Relaxed structures from a DFT study of an adatom of N on free-standing monolayer MoSi2N4

They can include metastable forms and reference structures, such as a clean host or a free molecule. Learned potentials proposed many of the starting structures, and made any amorphous part.

A slab (Mo36N145Si72, net moment 1 μB), relaxed in HSE06:
253
Lattice="17.2989 0 0 -8.6494 14.9813 0 0 0 23" pbc="T T F"
N 1.442 0.839 6.862
N 4.324 0.832 6.884
N 7.207 0.833 6.885
N 10.091 0.833 6.884
N 12.975 0.833 6.885
N 15.858 0.832 6.884
N 0 3.331 6.881
N 2.884 3.331 6.881
N 5.766 3.328 6.885
N 8.65 3.329 6.884
N 11.533 3.329 6.884
N 14.416 3.328 6.885
N -1.442 5.826 6.883
N 1.442 5.828 6.88
N 4.325 5.826 6.883
N 7.209 5.826 6.884
N 10.091 5.826 6.884
N 12.974 5.826 6.884
N -2.883 8.323 6.883
N 0 8.323 6.88
N 2.883 8.323 6.88
N 5.767 8.323 6.883
N 8.65 8.324 6.885
N 11.532 8.323 6.885
N -4.323 10.819 6.881
N -1.44 10.819 6.88
N 1.442 10.82 6.88
N 4.324 10.819 6.88
N 7.206 10.819 6.881
N 10.091 10.821 6.884
N -5.76 13.313 6.862
N -2.881 13.316 6.881
N 0 13.317 6.883
N 2.883 13.317 6.883
N 5.764 13.316 6.881
N 8.644 13.313 6.862
Si -7.208 14.149 7.338
Si 0.002 1.666 7.376
Si 2.881 1.666 7.376
Si 5.765 1.664 7.382
Si 8.649 1.665 7.381
Si 11.533 1.665 7.381
Si 14.417 1.664 7.382
Si -1.442 4.162 7.38
Si 1.442 4.163 7.377
Si 4.325 4.162 7.38
Si 7.208 4.161 7.381
Si 10.091 4.162 7.381
Si 12.974 4.161 7.381
Si -2.884 6.658 7.38
Si 0 6.659 7.378
Si 2.883 6.659 7.378
Si 5.767 6.658 7.38
Si 8.65 6.659 7.381
Si 11.532 6.659 7.381
Si -4.325 9.155 7.38
Si -1.441 9.155 7.378
Si 1.442 9.155 7.378
Si 4.324 9.155 7.378
Si 7.208 9.155 7.38
Si 10.091 9.157 7.382
Si -5.764 11.653 7.376
Si -2.882 11.651 7.377
Si 0.001 11.652 7.378
Si 2.883 11.652 7.378
Si 5.765 11.651 7.377
Si 8.648 11.653 7.376
Si -4.325 14.147 7.376
Si -1.441 14.149 7.38
Si 1.442 14.15 7.38
Si 4.325 14.149 7.38
Si 7.208 14.147 7.376
N 0.005 1.671 9.112
N 2.878 1.671 9.112
N 5.762 1.662 9.117
N 8.648 1.665 9.116
N 11.534 1.665 9.116
N 14.42 1.662 9.117
N -1.441 4.162 9.115
N 1.442 4.167 9.112
N 4.324 4.162 9.115
N 7.208 4.16 9.115
N 10.091 4.162 9.115
N 12.974 4.16 9.116
N -2.883 6.658 9.114
N 0 6.66 9.112
N 2.883 6.66 9.112
N 5.767 6.658 9.114
N 8.65 6.659 9.115
N 11.532 6.659 9.115
N -4.324 9.156 9.115
N -1.44 9.154 9.112
N 1.442 9.155 9.112
N 4.323 9.154 9.112
N 7.208 9.156 9.115
N 10.091 9.161 9.117
N -2.879 11.65 9.112
N 5.762 11.65 9.112
N -5.758 11.653 9.112
N 0.002 11.651 9.112
N 2.882 11.651 9.112
N 8.641 11.653 9.112
N -7.208 14.149 9.063
N -4.321 14.142 9.112
N -1.442 14.149 9.115
N 1.442 14.15 9.114
N 4.325 14.149 9.115
N 7.204 14.142 9.112
Mo 8.65 0 10.345
Mo 11.532 0 10.345
Mo -1.436 2.498 10.346
Mo 1.442 2.504 10.343
Mo 4.319 2.498 10.346
Mo 7.205 2.495 10.347
Mo 10.091 2.497 10.346
Mo 12.977 2.495 10.347
Mo -2.883 4.994 10.345
Mo 0 4.997 10.343
Mo 2.883 4.997 10.343
Mo 5.766 4.994 10.345
Mo 8.649 4.994 10.346
Mo 11.533 4.994 10.346
Mo -4.325 7.491 10.345
Mo -1.441 7.491 10.344
Mo 1.442 7.492 10.344
Mo 4.324 7.491 10.344
Mo 7.208 7.491 10.345
Mo 10.091 7.495 10.347
Mo -5.763 9.992 10.346
Mo -2.88 9.986 10.343
Mo 0.001 9.987 10.344
Mo 2.882 9.987 10.344
Mo 5.764 9.986 10.343
Mo 8.646 9.992 10.346
Mo -7.208 12.506 10.332
Mo -4.318 12.481 10.343
Mo -1.439 12.483 10.343
Mo 1.442 12.484 10.344
Mo 4.322 12.483 10.343
Mo 7.201 12.481 10.343
Mo -8.631 14.971 10.332
Mo -5.785 14.971 10.332
Mo -2.885 14.976 10.346
Mo 5.768 14.976 10.346
N -7.208 14.149 11.447
N 0.015 1.661 11.573
N 2.868 1.661 11.573
N 5.76 1.661 11.576
N 8.648 1.664 11.576
N 11.534 1.664 11.576
N 14.423 1.661 11.576
N -1.441 4.163 11.572
N 1.442 4.167 11.572
N 4.324 4.163 11.572
N 7.207 4.161 11.576
N 10.091 4.162 11.577
N 12.975 4.161 11.576
N -2.883 6.659 11.575
N 0 6.66 11.575
N 2.883 6.66 11.575
N 5.766 6.659 11.575
N 8.649 6.66 11.576
N 11.533 6.66 11.576
N -4.323 9.155 11.572
N -1.44 9.155 11.575
N 1.442 9.155 11.575
N 4.323 9.155 11.575
N 7.206 9.155 11.572
N 10.091 9.163 11.576
N -2.879 11.65 11.572
N 5.762 11.65 11.571
N -5.762 11.667 11.573
N 0.001 11.651 11.575
N 2.882 11.651 11.575
N 8.645 11.667 11.573
N -4.335 14.138 11.573
N -1.441 14.148 11.572
N 1.442 14.149 11.575
N 4.324 14.148 11.572
N 7.219 14.138 11.573
Si 0.013 1.645 13.308
Si 2.871 1.645 13.308
Si 5.76 1.661 13.312
Si 8.648 1.664 13.311
Si 11.534 1.664 13.311
Si 14.422 1.661 13.312
Si -1.438 4.157 13.308
Si 1.442 4.157 13.308
Si 4.321 4.157 13.308
Si 7.206 4.161 13.311
Si 10.091 4.162 13.312
Si 12.976 4.161 13.311
Si -2.883 6.659 13.31
Si 0 6.657 13.31
Si 2.883 6.657 13.31
Si 5.766 6.659 13.31
Si 8.65 6.66 13.311
Si 11.533 6.66 13.311
Si -4.327 9.161 13.308
Si -1.443 9.156 13.31
Si 1.442 9.155 13.31
Si 4.326 9.156 13.31
Si 7.21 9.161 13.308
Si 10.091 9.162 13.312
Si -5.777 11.673 13.308
Si -2.887 11.655 13.309
Si -0.001 11.653 13.31
Si 2.884 11.653 13.31
Si 5.771 11.655 13.308
Si 8.661 11.673 13.308
Si -4.348 14.148 13.308
Si -1.447 14.148 13.308
Si 1.442 14.149 13.31
Si 4.33 14.148 13.308
Si 7.231 14.148 13.308
N 4.318 0.828 13.806
N 7.205 0.832 13.805
N 10.091 0.832 13.806
N 12.977 0.832 13.805
N 15.864 0.828 13.806
N 0.001 3.321 13.794
N 2.882 3.321 13.794
N 5.764 3.327 13.805
N 8.649 3.329 13.807
N 11.533 3.329 13.807
N 14.418 3.327 13.805
N -1.441 5.824 13.804
N 1.442 5.824 13.805
N 4.325 5.824 13.804
N 7.208 5.826 13.806
N 10.091 5.827 13.807
N 12.974 5.826 13.806
N -2.885 8.324 13.804
N 0 8.323 13.805
N 2.884 8.323 13.805
N 5.768 8.324 13.804
N 8.65 8.326 13.805
N 11.532 8.326 13.805
N -4.331 10.825 13.794
N -1.444 10.821 13.805
N 1.442 10.821 13.805
N 4.327 10.821 13.805
N 7.214 10.825 13.794
N 10.091 10.828 13.806
N -2.891 13.32 13.794
N -0.002 13.318 13.804
N 2.885 13.318 13.804
N 5.774 13.32 13.794
N 1.442 0.844 13.871
N -5.756 13.311 13.87
N 8.639 13.311 13.87
Si -7.208 14.149 14.36
N -7.207 14.145 16.138

A slab (Mo36N145Si72, charge +2, net moment 1 μB), relaxed in HSE06:
253
Lattice="17.2989 0 0 -8.6494 14.9813 0 0 0 23" pbc="T T F"
N 1.442 0.833 7.303
N 4.325 0.833 7.307
N 7.208 0.833 7.307
N 10.091 0.833 7.307
N 12.973 0.833 7.303
N 15.857 0.832 7.304
N 0.001 3.33 7.303
N 2.884 3.33 7.306
N 5.766 3.33 7.307
N 8.649 3.33 7.307
N 11.532 3.33 7.306
N 14.415 3.33 7.303
N -1.442 5.827 7.304
N 1.442 5.826 7.307
N 4.325 5.826 7.307
N 7.208 5.826 7.306
N 10.091 5.826 7.307
N 12.974 5.826 7.307
N -2.883 8.323 7.306
N 0 8.323 7.306
N 2.883 8.323 7.307
N 5.766 8.323 7.307
N 8.649 8.323 7.307
N 11.532 8.323 7.307
N -4.325 10.82 7.306
N -1.442 10.82 7.306
N 1.442 10.82 7.306
N 4.325 10.82 7.307
N 7.208 10.819 7.306
N 10.091 10.82 7.307
N -5.765 13.316 7.304
N -2.883 13.317 7.306
N 0 13.317 7.306
N 2.882 13.316 7.304
N 5.766 13.316 7.303
N 8.65 13.316 7.303
Si 0.001 1.665 7.78
Si 2.884 1.665 7.786
Si 5.767 1.665 7.788
Si 8.649 1.665 7.788
Si 11.532 1.665 7.786
Si 14.415 1.665 7.78
Si -1.442 4.163 7.781
Si 1.443 4.162 7.786
Si 4.325 4.162 7.788
Si 7.208 4.162 7.788
Si 10.09 4.162 7.788
Si 12.973 4.162 7.786
Si -2.883 6.659 7.787
Si 0 6.659 7.787
Si 2.884 6.659 7.788
Si 5.767 6.658 7.788
Si 8.649 6.658 7.788
Si 11.532 6.659 7.788
Si -4.325 9.155 7.788
Si -1.442 9.156 7.787
Si 1.442 9.155 7.788
Si 4.325 9.155 7.788
Si 7.208 9.154 7.788
Si 10.091 9.155 7.788
Si -5.766 11.652 7.787
Si -2.883 11.652 7.787
Si 0 11.652 7.787
Si 2.883 11.652 7.787
Si 5.766 11.651 7.786
Si 8.649 11.651 7.786
Si -7.207 14.148 7.781
Si -4.324 14.149 7.787
Si -1.442 14.149 7.788
Si 1.441 14.149 7.787
Si 4.323 14.148 7.781
Si 7.208 14.148 7.78
N 0.002 1.666 9.525
N 2.882 1.667 9.53
N 5.766 1.666 9.531
N 8.65 1.666 9.531
N 11.534 1.667 9.53
N 14.413 1.666 9.525
N -1.442 4.162 9.525
N 1.443 4.159 9.53
N 4.325 4.162 9.531
N 7.208 4.162 9.531
N 10.091 4.162 9.531
N 12.972 4.159 9.53
N -2.884 6.658 9.53
N 0.001 6.658 9.53
N 2.884 6.658 9.531
N 5.767 6.658 9.531
N 8.649 6.658 9.531
N 11.532 6.658 9.531
N -4.326 9.155 9.53
N -1.442 9.155 9.53
N 1.442 9.155 9.53
N 4.326 9.155 9.531
N 7.208 9.155 9.531
N 10.09 9.155 9.531
N -5.767 11.652 9.529
N -2.884 11.653 9.53
N 0.001 11.653 9.53
N 2.884 11.652 9.53
N 5.769 11.652 9.53
N 8.646 11.652 9.53
N -7.207 14.149 9.525
N 4.324 14.149 9.525
N 7.208 14.146 9.525
N -4.325 14.15 9.529
N -1.442 14.15 9.53
N 1.442 14.15 9.529
Mo 14.413 -0.001 10.746
Mo -1.442 2.5 10.746
Mo -8.647 14.98 10.746
Mo 2.884 0.001 10.756
Mo 5.766 0.001 10.758
Mo 8.649 0.001 10.758
Mo 11.532 0.001 10.756
Mo 1.443 2.498 10.76
Mo 4.325 2.498 10.759
Mo 7.208 2.498 10.758
Mo 10.09 2.498 10.759
Mo 12.973 2.498 10.76
Mo -2.884 4.994 10.756
Mo 0.001 4.994 10.756
Mo 2.884 4.994 10.759
Mo 5.767 4.994 10.759
Mo 8.649 4.994 10.759
Mo 11.531 4.994 10.759
Mo -4.326 7.49 10.758
Mo -1.442 7.49 10.757
Mo 1.442 7.49 10.758
Mo 4.326 7.49 10.758
Mo 7.208 7.49 10.759
Mo 10.09 7.49 10.758
Mo -5.767 9.987 10.758
Mo -2.884 9.987 10.757
Mo 0 9.987 10.757
Mo 2.884 9.987 10.758
Mo 5.767 9.987 10.759
Mo 8.649 9.987 10.759
Mo -7.209 12.483 10.756
Mo -4.325 12.485 10.757
Mo -1.442 12.485 10.757
Mo 1.442 12.485 10.757
Mo 4.325 12.483 10.756
Mo 7.208 12.483 10.76
N -0.025 1.65 11.986
N 2.884 1.664 11.989
N 5.766 1.665 11.987
N 8.649 1.665 11.986
N 11.532 1.664 11.989
N 14.441 1.65 11.986
N -1.442 4.158 11.982
N 1.441 4.163 11.989
N 4.325 4.162 11.987
N 7.208 4.162 11.987
N 10.09 4.162 11.987
N 12.975 4.163 11.989
N -2.883 6.657 11.985
N 0 6.657 11.985
N 2.883 6.658 11.987
N 5.767 6.658 11.987
N 8.649 6.658 11.987
N 11.532 6.658 11.987
N -4.325 9.155 11.985
N -1.442 9.155 11.984
N 1.442 9.155 11.985
N 4.325 9.155 11.987
N 7.208 9.155 11.987
N 10.091 9.155 11.987
N -5.768 11.653 11.985
N -2.884 11.653 11.984
N 0 11.653 11.984
N 2.884 11.653 11.985
N 5.765 11.652 11.989
N 8.651 11.652 11.989
N -4.326 14.15 11.985
N -1.442 14.15 11.985
N 1.443 14.15 11.985
N -7.211 14.151 11.982
N 4.328 14.151 11.982
N 7.208 14.178 11.986
Si 0.089 1.716 13.677
Si 2.906 1.669 13.726
Si 5.772 1.665 13.726
Si 8.644 1.665 13.726
Si 11.51 1.669 13.726
Si 14.326 1.716 13.677
Si -1.442 4.174 13.714
Si 1.457 4.179 13.726
Si 4.331 4.165 13.727
Si 7.208 4.163 13.727
Si 10.085 4.165 13.727
Si 12.959 4.179 13.726
Si -2.884 6.664 13.725
Si 0.001 6.664 13.725
Si 2.887 6.663 13.726
Si 5.767 6.658 13.727
Si 8.648 6.658 13.727
Si 11.529 6.663 13.726
Si 7.208 9.148 13.727
Si -4.324 9.156 13.726
Si -1.442 9.157 13.725
Si 1.441 9.156 13.726
Si 4.323 9.15 13.727
Si 10.093 9.15 13.727
Si -5.762 11.649 13.725
Si 2.879 11.649 13.725
Si 5.759 11.63 13.726
Si 8.657 11.63 13.726
Si -2.882 11.651 13.725
Si -0.002 11.651 13.725
Si 7.208 14.046 13.676
Si -7.197 14.143 13.714
Si -4.32 14.147 13.725
Si -1.442 14.148 13.726
Si 1.436 14.147 13.725
Si 4.314 14.143 13.714
N 1.45 0.832 14.213
N 4.331 0.83 14.215
N 7.208 0.831 14.212
N 10.084 0.83 14.215
N 12.965 0.832 14.213
N 0.004 3.336 14.214
N 2.886 3.331 14.214
N 5.767 3.329 14.212
N 8.648 3.329 14.212
N 11.53 3.331 14.214
N 14.412 3.337 14.214
N -1.442 5.827 14.21
N 1.443 5.833 14.215
N 4.325 5.827 14.212
N 7.208 5.826 14.212
N 10.091 5.827 14.212
N 12.973 5.833 14.214
N -2.882 8.325 14.21
N -0.001 8.324 14.21
N 2.882 8.324 14.212
N 5.765 8.322 14.212
N 8.65 8.322 14.212
N 11.534 8.324 14.212
N -4.323 10.82 14.21
N -1.442 10.82 14.21
N 1.44 10.82 14.21
N 4.32 10.816 14.215
N 7.208 10.817 14.214
N 10.096 10.816 14.215
N -5.766 13.316 14.21
N -2.883 13.315 14.21
N -0.001 13.315 14.21
N 2.883 13.316 14.21
N 5.762 13.31 14.213
N 8.654 13.31 14.213
N 15.857 0.831 14.314
N 15.858 0.829 15.697

A slab (Mo36N145Si72, charge -1), relaxed in r2SCAN+rVV10:
253
Lattice="17.3378 0 0 -8.6689 15.015 0 0 0 23" pbc="T T F"
N 1.434 0.835 7.835
N 4.323 0.835 7.809
N 7.219 0.832 7.791
N 10.115 0.833 7.795
N 13.009 0.835 7.817
N 15.893 0.834 7.844
N -0.004 3.327 7.835
N 2.88 3.331 7.81
N 5.772 3.333 7.785
N 8.666 3.333 7.778
N 11.561 3.334 7.79
N 14.451 3.33 7.821
N -1.445 5.829 7.813
N 1.44 5.829 7.809
N 4.328 5.835 7.786
N 7.22 5.837 7.774
N 10.114 5.838 7.774
N 13.006 5.836 7.791
N -2.889 8.338 7.797
N -0.001 8.336 7.802
N 2.886 8.338 7.791
N 5.775 8.341 7.779
N 8.668 8.343 7.774
N 11.561 8.343 7.779
N -4.337 10.847 7.797
N -1.446 10.844 7.8
N 1.445 10.844 7.798
N 4.334 10.846 7.795
N 7.223 10.848 7.791
N 10.112 10.849 7.791
N -2.896 13.348 7.801
N 0 13.347 7.798
N 2.894 13.349 7.806
N -5.788 13.352 7.813
N 5.783 13.351 7.817
N 8.664 13.353 7.822
Si 2.88 1.668 8.327
Si 5.773 1.667 8.296
Si 8.666 1.667 8.289
Si 11.56 1.668 8.303
Si 14.449 1.667 8.341
Si -1.446 4.164 8.334
Si 1.439 4.163 8.327
Si 4.328 4.167 8.295
Si 7.22 4.168 8.28
Si 10.112 4.169 8.28
Si 13.004 4.168 8.302
Si -2.889 6.669 8.303
Si -0.002 6.667 8.312
Si 2.885 6.669 8.297
Si 5.775 6.671 8.28
Si 8.667 6.672 8.274
Si 11.559 6.673 8.281
Si -4.335 9.176 8.293
Si -1.445 9.173 8.302
Si 1.443 9.173 8.3
Si 4.332 9.175 8.29
Si 7.222 9.175 8.28
Si 10.114 9.177 8.281
Si -5.783 11.681 8.304
Si -2.892 11.679 8.302
Si 0 11.678 8.301
Si 2.891 11.679 8.303
Si 5.78 11.68 8.303
Si 8.667 11.68 8.303
Si -7.231 14.183 8.334
Si -4.341 14.182 8.312
Si -1.448 14.181 8.299
Si 1.446 14.181 8.302
Si 4.338 14.183 8.319
Si 7.223 14.182 8.342
Si -0.005 1.665 8.359
N 5.774 1.666 10.026
N 8.666 1.665 10.02
N 11.56 1.669 10.033
N 4.328 4.167 10.024
N 7.218 4.167 10.01
N 10.107 4.169 10.009
N 13.003 4.17 10.031
N -2.887 6.671 10.034
N -0.002 6.668 10.042
N 2.885 6.67 10.027
N 5.773 6.67 10.01
N 8.665 6.671 10.003
N 11.559 6.678 10.01
N -4.332 9.177 10.025
N -1.444 9.175 10.033
N 1.444 9.176 10.031
N 4.33 9.175 10.02
N 7.219 9.171 10.009
N 10.118 9.175 10.01
N -5.78 11.682 10.034
N -2.89 11.68 10.033
N 0.002 11.679 10.033
N 2.891 11.681 10.034
N 5.78 11.68 10.034
N 8.668 11.679 10.032
N -4.34 14.182 10.042
N -1.446 14.18 10.03
N 1.448 14.181 10.033
N -0.011 1.662 10.095
N 2.872 1.669 10.057
N 14.449 1.666 10.073
N -1.444 4.159 10.064
N 1.437 4.156 10.058
N -7.234 14.187 10.065
N 4.342 14.185 10.05
N 7.223 14.184 10.074
Mo 8.662 5.005 11.25
Mo 7.22 7.502 11.25
Mo 10.11 7.505 11.248
Mo 2.887 0.001 11.299
Mo 5.779 0 11.277
Mo 8.669 0.001 11.273
Mo 11.558 0.002 11.283
Mo 14.445 -0.001 11.32
Mo 1.431 2.494 11.334
Mo 4.333 2.504 11.276
Mo 7.222 2.503 11.262
Mo 10.107 2.505 11.263
Mo 12.994 2.508 11.29
Mo 15.887 2.497 11.337
Mo 0 5.002 11.299
Mo 2.89 5.003 11.277
Mo 5.777 5.004 11.258
Mo 11.547 5.012 11.252
Mo 14.445 5.006 11.287
Mo -4.336 7.509 11.268
Mo -1.445 7.507 11.282
Mo 1.445 7.507 11.277
Mo 4.333 7.506 11.262
Mo -5.779 10.008 11.268
Mo -2.889 10.01 11.275
Mo 0.001 10.011 11.277
Mo 2.89 10.01 11.273
Mo 5.778 10.003 11.263
Mo 8.668 9.997 11.253
Mo -4.335 12.513 11.282
Mo -1.444 12.513 11.277
Mo 1.447 12.514 11.278
Mo 4.336 12.511 11.284
Mo 7.224 12.502 11.291
Mo 10.113 12.51 11.288
Mo 8.661 15.013 11.338
N 2.911 1.675 12.535
N 5.787 1.673 12.513
N 8.665 1.673 12.509
N 11.538 1.677 12.518
N 1.461 4.185 12.535
N 4.344 4.176 12.513
N 7.223 4.174 12.5
N 10.1 4.179 12.497
N 12.966 4.199 12.502
N -2.895 6.679 12.524
N 0.003 6.681 12.53
N 2.897 6.678 12.514
N 5.781 6.671 12.5
N 8.664 6.67 12.492
N 11.545 6.679 12.498
N -4.336 9.175 12.515
N -1.443 9.179 12.522
N 1.448 9.178 12.52
N 4.337 9.17 12.51
N 7.224 9.16 12.497
N 10.112 9.161 12.498
N 8.675 11.632 12.503
N -5.777 11.671 12.524
N -2.886 11.678 12.522
N 0.002 11.68 12.522
N 2.891 11.676 12.523
N 5.777 11.657 12.518
N -4.326 14.18 12.53
N -1.441 14.182 12.52
N 1.444 14.183 12.523
N 4.329 14.178 12.537
N -0.04 1.645 12.638
N 14.425 1.678 12.573
N -1.445 4.18 12.552
N -7.216 14.176 12.553
N 7.22 14.159 12.574
Si 5.793 1.67 14.248
Si 8.663 1.672 14.243
Si 4.347 4.178 14.247
Si 7.223 4.173 14.233
Si 10.095 4.181 14.23
Si 12.947 4.255 14.232
Si 2.898 6.684 14.248
Si 5.78 6.671 14.233
Si 8.663 6.67 14.225
Si 11.543 6.696 14.231
Si -4.328 9.18 14.25
Si 4.335 9.169 14.243
Si 7.223 9.155 14.231
Si 10.126 9.15 14.231
Si 8.714 11.587 14.233
Si 2.921 1.679 14.273
Si 11.528 1.681 14.252
Si 14.332 1.827 14.316
Si -1.432 4.175 14.304
Si 1.469 4.192 14.273
Si -2.886 6.685 14.26
Si 0.007 6.682 14.267
Si -1.438 9.182 14.257
Si 1.45 9.182 14.255
Si 5.776 11.646 14.252
Si -5.767 11.675 14.261
Si -2.881 11.681 14.257
Si 0.007 11.682 14.256
Si 2.896 11.683 14.259
Si 7.304 14.003 14.317
Si -7.214 14.191 14.304
Si -4.323 14.183 14.267
Si -1.437 14.182 14.254
Si 1.452 14.184 14.258
Si 4.353 14.191 14.273
Si -0.048 1.641 14.465
N 7.232 0.835 14.749
N 5.791 3.341 14.742
N 8.661 3.342 14.736
N 11.53 3.361 14.733
N 14.358 3.51 14.735
N 4.344 5.847 14.742
N 7.224 5.839 14.732
N 10.104 5.848 14.728
N 12.973 5.902 14.746
N 2.895 8.348 14.749
N 5.78 8.332 14.737
N 8.671 8.329 14.729
N 11.563 8.344 14.742
N 7.23 10.808 14.734
N 10.154 10.786 14.746
N 8.774 13.182 14.736
N 4.373 0.836 14.757
N 10.095 0.839 14.752
N 12.949 0.849 14.76
N 1.539 0.851 14.789
N 0.06 3.408 14.788
N 2.922 3.356 14.756
N -1.439 5.869 14.766
N 1.465 5.87 14.757
N -2.884 8.355 14.754
N 0.007 8.356 14.757
N -4.32 10.842 14.754
N -1.436 10.849 14.756
N 1.45 10.849 14.755
N 4.329 10.825 14.753
N -5.75 13.336 14.765
N -2.873 13.345 14.757
N 0.007 13.348 14.755
N 2.895 13.349 14.759
N 5.766 13.292 14.76
N 16.405 0.291 15.226
N 15.677 1.549 15.223
